Ru7Cu in P-3m1 by r²SCAN → D_calc 12.00 g/cm3, energy relative to the most stable decomposition products 41 meV per atom, cohesion energy 5.96 eV/atom, DOS at the Fermi level 0.77 per eV per atom